Simulation summary

Calculations on a surface Cl atom (bonded to 2 Ti; 0.6 Å below the surface's top heavy atom; one of 3 alike) of chlorinated rutile TiO2(110), with 2.6 terminal Cl and 2.6 bridging Cl per nm² with r2SCAN+rVV10 yield a smallest bonded Cl–Ti distance of 2.40 Å and a max. Cl-Ti bond distance of 2.44 Å.
With scalar-relativistic Hartree-Fock, we obtain for the gallium–palladium neutral-atom pair in isolation (lowest electronic state found, relative to the separate atoms) (remark: not checked against measurements) an E_int at R = 0.7 Å of 645.0 eV, an E_int at R = 0.8 Å of 392.5 eV, an E_int at R = 0.9 Å of 246.7 eV, an E_int at R = 1 Å of 157.3 eV, an E_int at R = 1.1 Å of 101.1 eV and an E_int at R = 1.2 Å of 63.34 eV.
Calculations on the gas-phase dissociative electron attachment e⁻ + ZnMe(SMe) → Zn(SMe) + CH3⁻ with CCSD(T)//ωB97X-D3(BJ) (remark: not checked against measurements) yield a thermodynamic energy threshold E_thr at 0 K of 3.14 eV.
Calculations on H2 adsorbed on a full inhibitor layer of acetylacetone (enol) (bound by Hacac → C5H7O2* + ½ H2; 2.5 per nm²) on clean Ru(0001) (1.57 nm² cell, gas at 10 Pa) with transition-state theory on r2SCAN+rVV10 (remark: this method missed its lab check on layers' densities and losses; the adsorbed molecule has a nearly broken bond) yield a log10 of the equilibrium site occupancy (fraction of sites) by the intact molecule at 250 °C, neglecting reactions of -5.8.